ZnGaPS (Pmm2, no. 25) by DFT-r2SCAN => magnetic moment 0.00 μB/atom
calcium zinc silicide CaZn₉Si₂ (I4₁/amd, no. 141) by DFT-r2SCAN => formation energy per atom -0.04 eV atom⁻¹
VOsSb3 (P-4c2) by DFT-r2SCAN => crystallographic density Dx 10.07 g/cm3, E_coh 3.96 eV atom⁻¹
terbium iron germanide TbFe₆Ge₄ (R3̄m, no. 166), (101̄1) face by DFT-r2SCAN => surface energy σ 1.41 J m⁻²
AlPTe₄ (P4̄2c, no. 112), temperature: 900, bands: hse06, carriers: electrons, doping: 19 by AMSET without the carriers' screening of phonons (r²SCAN's bands fitted to HSE06's, with spin-orbit coupling) => μn at 900 K from AMSET 11 cm2/V·s, AMSET electron mobility along the second-best axis at 900 K 9 cm2/V·s, ratio of POP to total scattering rate for electrons in the pristine crystal at T = 900 K 94 %, electron POP scattering rate at 900 K (undoped crystal) 233.6 per ps, AMSET-calculated mobility at 900 K for an electron concentration of 10¹⁹ cm⁻³ 10 cm2/V·s, electrical conductivity at an electron concentration of 10¹⁹ cm⁻³ and 900 K (AMSET) 16 S/cm
zinc molybdenum nitride ZnMoN₂ (P6₃mc, no. 186) by HSE06 with spin-orbit coupling where it matters, over all directions => electron band mass 0.58 mₑ
Sc2MgIr2Sb2 (P-4m2), (100) surface by DFT-r2SCAN => surface energy σ 0.98 J m⁻²
Cu3HgZn2GaSiTe8 (P222) by strained cells' levels (r²SCAN, without spin-orbit coupling) => hole deformation potential Ξh 2.1 eV
yttrium silver tin selenide YAgSnSe₃ (P3m1, no. 156) by r²SCAN+rVV10 => magnetic moment 0.00 μB/atom
W-Al compound W₃Al (Fm3̄m, no. 225), (2 1 0) face by DFT-r2SCAN => surface energy σ 2.85 J m⁻²
yttrium indium sulfide YIn₂S₄ (Imma, no. 74) by r²SCAN+rVV10 => compression modulus 63 GPa
manganese aluminum germanide Mn₃Al₄Ge₂ (C2, no. 5) by DFT-r2SCAN => largest local moment 2.94 μB, magnetisation μ0M 0.00 T, magnitude of the spin polarization at the Fermi level 0.00 %, E(lowest non-FM order) − E(FM) -120 meV per magnetic atom